DFT results

Crystal; Space group; Functional; Remark; Bulk modulus K [GPa]
Ba1 O6 Sn1 Sr1 Ti1; I-4, tetragonal; SevenNet-l3i5 (machine-learned potential); -; 151
Hf6 In5; P63/mmc, hexagonal; SevenNet-0 (machine-learned potential); -; 96
Ga6 In2 Se5 Te3; P3m1, trigonal; PET-OMat-S+D3(BJ) (machine-learned potential); -; 28
Cd1 Mg1 S5 Zn3; R3m, rhombohedral; PET-OMat-S (machine-learned potential); -; 61
Cs2 Pt3 S2 Se2; Fmm2, orthorhombic; MACE-MPA-0+D3(BJ) (machine-learned potential); -; 24
As2 Ge1 O1 Ti1; P21, monoclinic; MACE-MPA-0 (machine-learned potential); doubtful: it relaxed to a cell whose proportions differ from the given one's by over 8%; 21
Ga2TeSe; P3m1; PET-OMat-S+D3(BJ) (machine-learned potential); -; 28
O7 Sc2 Si1 Ti1; Cm, monoclinic; DFT-PBEsol; -; 147
Ge1 N8 Si4 Zr1; C2/m, monoclinic; DFT-PBEsol; -; 251
Al5 As1 P4; R3m, rhombohedral; PET-OMat-S (machine-learned potential); -; 79
Co1 Ni1 Pd1 Ru1 Si8; Cm, monoclinic; MACE-MPA-0 (machine-learned potential); -; 160
Ge1 Mg1 O6 Sn1 Zn1; R3, rhombohedral; DFT-PBEsol; -; 166
Al8 As3 P4 Sb1; R3m, rhombohedral; SevenNet-l3i5 (machine-learned potential); -; 67
ScAlAs2; R-3m; MACE-MPA-0 (machine-learned potential); -; 83
Mg2 O8 Zr3; P63mc, hexagonal; DFT-PBE; -; 120
rosiaite (PbSb2O6); -; DFT-PBEsol; -; 104
Zr3C; P6322; MACE-MPA-0 (machine-learned potential); -; 112
Mo2 Ta1 W2; I4/mmm, tetragonal; EAM (force field); -; 269
As4 Be3 Y2; P-6m2, hexagonal; MACE-MPA-0 (machine-learned potential); -; 61
Ge1 Hf1 O8 Si1 Zr1; Pmmm, orthorhombic; DFT-PBE; -; 203
InAlGa2O6; Cm; MACE-MPA-0 (machine-learned potential); -; 141
Ag1 Cs1 F6 Ga1 K1; F-43m, cubic; DFT-PBE; -; 44
Hg4 Se1 Te3; P-43m, cubic; PET-OMat-S+D3(BJ) (machine-learned potential); -; 39
Li1 Mn2 Na1 S4; Pmm2, orthorhombic; SevenNet-l3i5 (machine-learned potential); not the ground state; 43
Ge1 Sn7; P-43m, cubic; DFT (LDA); -; 48
Ta2NbGe6; C222; SevenNet-0 (machine-learned potential); -; 155
Ge3 S6 Se2 Sn1; R-3m, rhombohedral; DFT (LDA); -; 52
Ge5 N8 Sn1; Pm, monoclinic; PET-OMAD-S (machine-learned potential); -; 136
Fe1 Pd1; R-3m, rhombohedral; SevenNet-l3i5 (machine-learned potential); -; 186
La3 Lu1 N4; Pm-3m, cubic; DFT (LDA); -; 151
Si3 Sn5; P-43m, cubic; RPBE; -; 45
Fe1 Ni1 Pt2; Pmmm, orthorhombic; DFT-PBEsol; -; 240